Computed values

Task: estimate the DFT (PBEsol) result for GaAl4Sb3As2 (space group R3m).
Answer: mean atomic volume 26.6 Å³/atom

Q: What does DFT (PBEsol) give for CdBe2S2Se (space group Imm2)?
A: The shear modulus (VRH average) is 39.45 GPa, the Young's modulus (Voigt–Reuss–Hill average) is 101.1 GPa, the Poisson's ratio νH in the Hill approximation is 0.281, the longitudinal wave speed cL in a polycrystal is 5.530 km s⁻¹ and the transverse wave speed cT in a polycrystalline solid is 3.052 km s⁻¹.